Crystal	Symmetry	System	Method	Result
Ca₂YSe₃	P3̄m1	-	r²SCAN+rVV10	particle elongation (Gibbs–Wulff construction) 1.01; Wulff shape flatness 1; percentage area of the main crystallographic form in the equilibrium habit 100 %; weighted surface energy γ̄ (Wulff shape) 0.639 J/m²; formation energy of a 5 nm nanoparticle -2.083 eV/atom; equilibrium morphology sphericity 0.81
GeSiO₄	P3₁21	-	an optimally tuned hybrid with spin-orbit coupling	calculated band-gap energy 8.51 eV
Sr2HfS4	Pbam	-	r2SCAN	formation energy -2.18 eV/atom
Ba2TmGaSe5	Cmc21	ion: Cu, by: interstitial, directions: 1	r²SCAN+rVV10 (on a learned potential's structures, which DFT didn't relax again where its forces were small, with any size correction from that potential's own relaxations)	migration energy E_m of Cu_i along the easiest route 0.59 eV
CuGeAsTe	I212121	-	r²SCAN+rVV10	ρ 5.87 g/cm^3; signed distance to the hull of all other phases (positive above) 44 meV per atom; crystal binding energy relative to isolated atoms 3.48 eV/atom
Ni2InSbO6	R3	neutral O vacancy	r2SCAN	change in total supercell magnetisation on introducing a vacancy 0.00 μ_B
Hg₄SeS₃	P3₁21	-	DD-r²SCANH with spin-orbit coupling	bandgap difference (lowest direct − fundamental, DD-r2SCANH) 0.04 eV
PdAg₆	R3̄m	-	PBEsol	atomic volume 16.4 Å3/atom
PrCuGe2	Cmcm	(001) surface	r2SCAN	work function φ 3.84 eV
(101̄1)-oriented RbLi₆TaO₆ surface	R3̄m	-	r2SCAN	E_surf 0.63 J/m²
(100)-oriented La₃PI₃ surface	I4₁32	-	r2SCAN	E_surf 0.41 J/m²
Sc₇Ga₂Te₂	Imm2	-	r²SCAN+rVV10	maximum magnetic moment on an individual atom 0.32 μ_B; μ_0M 0.00 T; absolute spin polarisation at the Fermi level 0.00 %; min(E_non-FM) − E_FM -5 meV per magnetic atom
CuBe₂GaTe₄	I4̄	elements: metals	r2SCAN	E_form of the lowest-energy stoichiometric antisite pair 0.25 eV
(221)-oriented SrCu surface	Pm3̄m	-	r²SCAN+rVV10	E_surf 0.61 J/m²
(111)-oriented LiScSb surface	P4/nmm	-	RPBE	DFT-RPBE adsorption energy E_ads of O -2.318 eV
Cu8Hg3Ge4RuTe8S8	Imm2	-	r2SCAN	atomic volume 23.5 Å3/atom